DFT results

formula & space group & measured & method & formation enthalpy [eV atom⁻¹] \\
\hline
orthorhombic Na$_{3}$AlAs$_{2}$ & Ibam, #72 & - & r2SCAN meta-GGA & -0.66 \\
tetragonal ScTiSn & I4/mmm, #139 & - & r2SCAN meta-GGA & -0.57 \\
Cu3Au-type Pt$_{3}$Pb & - & - & DFT (PBEsol) & -0.08 \\
Sr3Al2O6 & R-3 & Sr3Al2O6 (Pa-3): formation enthalpy -3544.7 kJ/mol (298 K) & HSE06 hybrid DFT & -3.01 \\
K2MnF6 & Fm-3m & - & r2SCAN meta-GGA & -3.00 \\
CaF2 & Fm-3m & formation enthalpy -1229.3 kJ/mol, or -4.2469 eV/atom (fluorite, 298 K) & r2SCAN meta-GGA & -4.25 \\
L21 Pd$_{2}$MnIn & - & - & r2SCAN meta-GGA & -0.56 \\
hexagonal Ti$_{3}$Pb & P6$_{3}$/mmc, #194 & - & r2SCAN meta-GGA & -0.14 \\